Calculated properties

formula & space group & functional & bulk modulus B$_{0}$ [GPa] \\
\hline
L12 TaAl$_{3}$ & - & DFT-r2SCAN & 137 \\
monoclinic LaCu$_{11}$Al & C2/m & DFT-r2SCAN & 123 \\